compound  system  method  remark  result
hydrogenated amorphous SiCN with 39 atomic percent hydrogen (simulated as Si₃₆N₂₂C₂₈H₅₄)  reaction Si-H + H2S → Si-SH + H2 of one molecule with one Si-H bond, at one 1.49 Å bond picked as typical, with the attacked Si bonded to H at 1.49, N at 1.74, N at 1.75 and C at 1.88 Å, and the leaving H to 1 Si, before the molecule comes  r2SCAN+rVV10  the glass is a bond-switching model  partial charge of the attacked silicon from Bader analysis 2.90 e; AIM charge on the departing hydrogen atom -0.68 e
porous low-k organosilicate glass (SiCOH) with two methyl groups per three Si atoms (simulated as Si₂₇C₁₈O₄₅H₅₄)  reaction Si-CH3 + HCl → Si-Cl + CH4 of one molecule with one Si-CH3 bond, at the top of the barrier for cleaving one typical 1.83 Å bond between the attacked Si center with 3 O and 1 C ligands and a leaving C connected to 3 H and 1 Si at 110, 111 and 111 degrees to that bond  r2SCAN+rVV10  the glass is a bond-switching model  partial charge of the attacked silicon from Bader analysis 3.17 e; AIM charge on the departing carbon atom -0.59 e; net atomic charge of the molecule's Cl from Bader analysis -0.69 e; QTAIM charge of the transferred H atom 0.17 e